Computed values

At the GGA-PBEsol level, a sheet of TiPtS2Se2 shows a CBM depth below vacuum of 5.13 eV.

At the r2SCAN meta-GGA level, a two-dimensional crystal of HO3PSn (+2.25% uniaxial strain in its plane, at right angles to a shortest lattice vector, other dimensions held) shows a CBM depth below vacuum of 1.77 eV.

At the GGA-PBE level, a sheet of Sc2SeTe2 shows a CBM depth below vacuum of 4.92 eV.

At the rSCAN level, a two-dimensional crystal of As2Se3 shows a CBM depth below vacuum of 3.81 eV.

According to HSE06 hybrid DFT, a two-dimensional crystal of ordered GeSe1.5S0.5 (on the lattice of Sn2Se3S) has a CBM depth below vacuum of 6.01 eV.

At the HSE06@PBE level, a two-dimensional crystal of MoSSe (+1.2% biaxial strain in its plane) shows a CBM depth below vacuum of 3.63 eV.

At the GGA-PBEsol level, a two-dimensional crystal of InSbSeTe2 (on the lattice of BiSbTe2Se) (remark: doubtful) shows a CBM depth below vacuum of 5.15 eV.

At the HSE06 hybrid DFT level, a two-dimensional crystal of Se2Sn shows a CBM depth below vacuum of 5.07 eV.

According to GGA-PBE, a two-dimensional crystal of HfS3SeSn (-0.8% uniaxial strain in its plane, at right angles to a shortest lattice vector) has a CBM depth below vacuum of 6.15 eV.

According to SCAN, a sheet of ZrS2 (-0.75% uniaxial strain along a shortest lattice vector) has a CBM depth below vacuum of 5.30 eV.

At the HSE06 hybrid DFT level, a two-dimensional crystal of GaSe shows a CBM depth below vacuum of 3.20 eV.

At the RPBE level, a sheet of ZrTiSe4 (+1% biaxial strain in its plane) shows a CBM depth below vacuum of 5.30 eV.

According to HSE06@PBE, a two-dimensional crystal of Sb2Te3 (+0.8% uniaxial strain along a shortest lattice vector) has a CBM depth below vacuum of 4.21 eV.

According to HSE06@PBE, a sheet of SnSSe (remark: doubtful) has a CBM depth below vacuum of 5.12 eV.

According to GGA-PBEsol, a two-dimensional crystal of PPbS3 (+4% biaxial strain in its plane) has a CBM depth below vacuum of 4.83 eV.

According to GGA-PBEsol, a sheet of Sb2Te2Se (+1% biaxial strain in its plane) has a CBM depth below vacuum of 4.27 eV.

At the DFT-LDA level, a two-dimensional crystal of ordered SnS1.5Se0.5 (+3% uniaxial strain along a shortest lattice vector) shows a CBM depth below vacuum of 5.64 eV.

At the LAK level, a two-dimensional crystal of O3Sc4Se3 shows a CBM depth below vacuum of 4.57 eV.

According to GGA-PBE, a two-dimensional crystal of HfS2 (+2% uniaxial strain along a shortest lattice vector) has a CBM depth below vacuum of 5.06 eV.

At the PBE+D3(BJ) level, a two-dimensional crystal of S2Sn (+0.75% biaxial strain in its plane) shows a CBM depth below vacuum of 5.21 eV.

According to SCAN, a two-dimensional crystal of C (+4.8% uniaxial strain in its plane, at right angles to a shortest lattice vector, other dimensions held) has a CBM depth below vacuum of 4.42 eV.

According to GGA-PBEsol, a two-dimensional crystal of MoSe2 (+1.5% biaxial strain in its plane) has a CBM depth below vacuum of 4.00 eV.

At the GGA-PBE level, a two-dimensional crystal of PSb (remark: doubtful) shows a CBM depth below vacuum of 3.82 eV.

At the HSE06@PBE level, a two-dimensional crystal of S2W (+1% uniaxial strain in its plane, at right angles to a shortest lattice vector) shows a CBM depth below vacuum of 3.47 eV.

According to r2SCAN meta-GGA, a two-dimensional crystal of Br2Cd has a CBM depth below vacuum of 3.66 eV.

At the GGA-PBE level, a two-dimensional crystal of Br6CrGa shows a CBM depth below vacuum of 4.90 eV.

At the GGA-PBEsol level, a sheet of NbOBrI (+3% biaxial strain in its plane) shows a CBM depth below vacuum of 4.14 eV.

According to PBE0, a two-dimensional crystal of BiGeInTe4 (-0.5% biaxial strain in its plane) (remark: doubtful) has a CBM depth below vacuum of 4.15 eV.

At the PBE+D3(BJ) level, a two-dimensional crystal of BiSb3Te6 (+0.5% biaxial strain in its plane) shows a CBM depth below vacuum of 4.37 eV.

At the HSE06+D3(BJ) level, a sheet of BiI3 shows a CBM depth below vacuum of 3.94 eV.

At the DFT-LDA level, a two-dimensional crystal of ordered GaSe0.5S0.5 (remark: doubtful) shows a CBM depth below vacuum of 3.92 eV.

According to LAK, a two-dimensional crystal of SSbScTe2 (remark: doubtful) has a CBM depth below vacuum of 4.57 eV.